Calculated properties

At the r2SCANh level, tetragonal ZnBe2MoN4 [I-4] shows a calculated band gap of 3.22 eV. According to HSE06, CsAg2PS4 [I222] has a calculated band gap of 2.45 eV. According to LAK, tetragonal BaMg2P2 [I4/mmm] has a calculated band gap of 1.39 eV. At the HSE06 level, triclinic LiGeBO3 [P-1] shows a calculated band gap of 3.81 eV. At the DD-r2SCANH with spin-orbit coupling level, rhombohedral Fr3Bi2Cl9 [R3m] shows a calculated band gap of 4.63 eV. At the r2SCAN level, half-Heusler ZrIrAs [F-43m] shows a calculated band gap of 0.66 eV. At the PBE level, cubic ScRh2Sn [Fm-3m] shows a calculated band gap of 0.00 eV. At the r2SCAN+rVV10 level, rhombohedral TlAsSe2 [R-3m] shows a calculated band gap of 0.24 eV. At the HSE06 level, Fr4TlIBr4 [P4mm] shows a calculated band gap of 3.86 eV. At the HSE06 level, BaMgS2 [R-3m] shows a calculated band gap of 2.89 eV. According to HSE06, cubic TlHgF3 [Pm-3m] has a calculated band gap of 3.28 eV. At the HSE06 level, monoclinic NaLiAu2S4 [C2/m] shows a calculated band gap of 0.96 eV. At the HSE06 level, orthorhombic Sr2Co2O5 [Cmmm] shows a calculated band gap of 2.70 eV. According to PBE, SrNi3Rh2Sb3 [Cmcm] has a calculated band gap of 0.00 eV. According to HSE06, tetragonal TlHgF2 [P4/nmm] has a calculated band gap of 2.43 eV. According to r2SCAN+rVV10, trigonal La6Sn3Br2Cl4 [P3m1] has a calculated band gap of 0.31 eV. According to r2SCAN, RbZnSb [P63/mmc] has a calculated band gap of 0.87 eV. At the HSE06 level, RbCo2F6 [F-43m] shows a calculated band gap of 2.18 eV. At the PBE level, hexagonal Er3Nb2B10 [P6/mmm] (spin polarisation off) (remark: 4f levels left out) shows a calculated band gap of 0.00 eV. According to PBE, ScBeGe [P63/mmc] has a calculated band gap of 0.00 eV. At the HSE06 level, orthorhombic K2Ni3Se4 [Fddd] shows a calculated band gap of 1.65 eV. According to r2SCAN, rhombohedral Co2As3S3 [R3] has a calculated band gap of 0.28 eV. At the HSE06 level, Ba2PdO3 [Immm] shows a calculated band gap of 1.68 eV. At the r2SCAN+U level, LiCrVO6 [P1] shows a calculated band gap of 2.28 eV.